β-Si3N4(0001) slab carrying 6.0 OH and 6.0 NH surface groups per nm², reaction O-H* + Ru(EtCp)2 → O-Ru(EtCp)* + EtCpH (Ru(EtCp)2 = bis(ethylcyclopentadienyl)ruthenium) at a full inhibitor layer of bis(dimethylamino)dimethylsilane (bound by SiMe2(NMe2)2 + H* → SiC4H12N* + C2H7N; 2.0 per nm²), less one molecule per cell,, 1.50 nm² cell, gas at 10 Pa by transition-state theory on ωB97M-V//r²SCAN+rVV10 (remark: not checked against measurements; the slab has a lower form; with estimated vibrations) -> Arrhenius activation energy of desorption of the gaseous product (250 °C) 1.46 eV, log10 of the rate constant of desorption of the gaseous product in s⁻¹ (250 °C) 5.6
amorphous Al2O3 with 7.2 OH/nm², reaction OH* + HCOOH → O2CH* + H2O, 1.11 nm² cell, gas at 10 Pa by transition-state theory on ωB97M-V//r²SCAN+rVV10 (remark: not checked against measurements; one patch of a glass that a learned potential made; other bonds change too; the slab has a lower form; with estimated vibrations) -> Arrhenius activation energy of desorption of the gaseous product (250 °C) 0.99 eV, log10 of the rate constant of desorption of the gaseous product in s⁻¹ (250 °C) 7.0
amorphous Ta2O5 with 4.7 OH per nm², reaction OH* + aniline → NHPh* + H2O, 1.27 nm² cell, gas at 10 Pa by transition-state theory on r²SCAN+rVV10 (remark: not checked against measurements; one patch of a glass that a learned potential made; the slab has a lower form) -> Arrhenius activation energy of desorption of the gaseous product (250 °C) 0.52 eV, log10 of the prefactor of desorption of the gaseous product in s⁻¹ (250 °C) 16.2, log10 of the rate constant of desorption of the gaseous product in s⁻¹ (250 °C) 11.2
amorphous SiO2 with 4.1 OH/nm², reaction C3H9OSi* + H* → C3H10OSi at a full inhibitor layer of (dimethylamino)trimethylsilane (bound by SiMe3(NMe2) + H* → SiC3H9* + C2H7N; 2.8 per nm²), 1.45 nm² cell by transition-state theory on HSE06-D3(BJ)//r²SCAN+rVV10 (remark: r2SCAN+rVV10 missed its lab check on layers' densities and losses; one patch of a glass that a learned potential made; the slab has a lower form; with estimated vibrations) -> Arrhenius activation energy of desorption of the gaseous product (250 °C) 0.63 eV, log10 of the rate constant of desorption of the gaseous product in s⁻¹ (250 °C) 11.3
amorphous TiO2 with 4.1 OH/nm², reaction [C4H11O3P]* + Ru(tmm)(CO)3 → [C4H11O3P]Ru(tmm)(CO)2* + CO (Ru(tmm)(CO)3 = tricarbonyl(trimethylenemethane)ruthenium) at a full inhibitor layer of butylphosphonic acid (bound by BuPO3H2 + OH* → PC4H10O3* + H2O; 3.4 per nm²), 1.46 nm² cell, gas at 10 Pa by transition-state theory on ωB97M-V//r²SCAN+rVV10 (remark: not checked against measurements; one patch of a glass that a learned potential made; the separated products may be too high; with estimated vibrations) -> Arrhenius activation energy of desorption of the gaseous product (250 °C) 0.21 eV, log10 of the rate constant of desorption of the gaseous product in s⁻¹ (250 °C) 12.3
bare (111) face of copper, reaction [C2H5O]* + MoO2Cl2 → Cl* + [C2H5O]MoO2Cl at a full inhibitor layer of ethanol (bound by EtOH → C2H5O* + ½ H2; 4.7 per nm²), 1.48 nm² cell, gas at 10 Pa by transition-state theory on r²SCAN+rVV10 (remark: not checked against measurements; with estimated vibrations) -> Arrhenius activation energy of desorption of the gaseous product (400 °C) 0.81 eV, log10 of the prefactor of desorption of the gaseous product in s⁻¹ (400 °C) 18.6, log10 of the rate constant of desorption of the gaseous product in s⁻¹ (400 °C) 12.6
hydroxylated hexagonal La2O3(0001) slab with a surface OH concentration of 10.0 nm⁻², reaction OH* + aniline → NHPh* + H2O, 1.20 nm² cell, gas at 10 Pa by transition-state theory on rev-vdW-DF2//r²SCAN+rVV10 (remark: not checked against measurements; the slab has a lower form; the surface has many forms, and lower ones may exist) -> Arrhenius activation energy of desorption of the gaseous product (250 °C) 1.22 eV, log10 of the rate constant of desorption of the gaseous product in s⁻¹ (250 °C) 5.1
amorphous HfO2 with 6.7 OH/nm², reaction O-H* + MoCl5 → O-MoCl4* + HCl at a full inhibitor layer of butylphosphonic acid (bound by BuPO3H2 + OH* → PC4H10O3* + H2O; 3.3 per nm²), less one molecule per cell,, 1.19 nm² cell, gas at 10 Pa by transition-state theory on r²SCAN+rVV10 (remark: not checked against measurements; a product has no bond to the surface, and might desorb; one patch of a glass that a learned potential made; the separated products may be too high; with estimated vibrations) -> Arrhenius activation energy of desorption of the gaseous product (400 °C) 0.63 eV, log10 of the prefactor of desorption of the gaseous product in s⁻¹ (400 °C) 16.7, log10 of the rate constant of desorption of the gaseous product in s⁻¹ (400 °C) 12.0
amorphous MoO3 slab with a surface OH density of 4.1 per nm², modeling the native oxide on molybdenum, reaction O-H* + Hf(NMe2)4 → O-Hf(NMe2)3* + HNMe2 (Hf(NMe2)4 = tetrakis(dimethylamido)hafnium) at a full inhibitor layer of ethanol (bound by EtOH + OH* → C2H5O* + H2O; 3.4 per nm²), less one molecule per cell,, 1.46 nm² cell, gas at 10 Pa by transition-state theory on rev-vdW-DF2//r²SCAN+rVV10 (remark: not checked against measurements; may be too low, as electrons probably enter the slab's coarsely sampled conduction band; one patch of a glass that a learned potential made; with estimated vibrations) -> Arrhenius activation energy of desorption of the gaseous product (250 °C) 0.88 eV, log10 of the rate constant of desorption of the gaseous product in s⁻¹ (250 °C) 10.3
hydroxylated m-ZrO2(-111) slab carrying 4.5 bridging OH per nm², reaction [C4H10O3P]H* + Hf(NMe2)4 → [C4H10O3P]Hf(NMe2)3* + HNMe2 (Hf(NMe2)4 = tetrakis(dimethylamido)hafnium) at a full inhibitor layer of butylphosphonic acid (bound by BuPO3H2 + OH* → PC4H10O3* + H2O; 4.5 per nm²), 1.33 nm² cell, gas at 10 Pa by transition-state theory on r²SCAN+rVV10 (remark: not checked against measurements; a product has no bond to the surface, and might desorb; other bonds change too; the reference layer relaxed to a lower form; the separated products may be too high; with estimated vibrations) -> Arrhenius activation energy of desorption of the gaseous product (250 °C) 0.68 eV, log10 of the prefactor of desorption of the gaseous product in s⁻¹ (250 °C) 16.9, log10 of the rate constant of desorption of the gaseous product in s⁻¹ (250 °C) 10.3
bare (0001) face of ruthenium, reaction CH3O3S* + H2 → MeSO3H + H* at a full inhibitor layer of methanesulfonic acid (bound by MeSO3H → CH3SO3* + ½ H2; 5.7 per nm²), 1.57 nm² cell, gas at 10 Pa by transition-state theory on rev-vdW-DF2//r²SCAN+rVV10 (remark: r2SCAN+rVV10 missed its lab check on layers' densities and losses; the reference surface relaxed to a lower form) -> Arrhenius activation energy of desorption of the gaseous product (250 °C) 0.91 eV, log10 of the rate constant of desorption of the gaseous product in s⁻¹ (250 °C) 10.0
wurtzite CoO(0001) with 5.7 bridging OH per nm² (a model of cobalt's native oxide), reaction Ru(EtCp)2 → C14H17Ru* + H* (by C-H scission, and then H2O leaves to the gas; Ru(EtCp)2 = bis(ethylcyclopentadienyl)ruthenium) at a full inhibitor layer of acetylacetone (enol) (bound by Hacac + OH* → C5H7O2* + H2O; 2.8 per nm²), less one molecule per cell,, 1.40 nm² cell, gas at 10 Pa by transition-state theory on optB88-vdW//r²SCAN+rVV10 (remark: not checked against measurements; this method nearly closes the oxide's gap; with estimated vibrations) -> Arrhenius activation energy of desorption of the gaseous product (250 °C) 0.67 eV, log10 of the rate constant of desorption of the gaseous product in s⁻¹ (250 °C) 10.7
amorphous InGaZnO4 with 6.9 OH per nm², reaction C3H9OSi* + H* → C3H10OSi at a full inhibitor layer of (dimethylamino)trimethylsilane (bound by SiMe3(NMe2) + H* → SiC3H9* + C2H7N; 3.4 per nm²), 1.16 nm² cell by transition-state theory on rev-vdW-DF2//r²SCAN+rVV10 (remark: r2SCAN+rVV10 missed its lab check on layers' densities and losses; one patch of a glass that a learned potential made; the slab has a lower form) -> Arrhenius activation energy of desorption of the gaseous product (250 °C) 1.19 eV, log10 of the rate constant of desorption of the gaseous product in s⁻¹ (250 °C) 6.5